PbZr3C2 MAX phase, NM calculation / r²SCAN / cohesive energy of the solid: 6.72 eV/atom / DOS(E_F): 0.212 per eV per atom
lanthanum lutetium oxide (La3LuO6) (C2/m, no. 12) / r²SCAN / ρ: 7.18 g/cm3 / energy relative to competing phases: 50 meV atom⁻¹ / cohesive energy of the solid: 7.00 eV/atom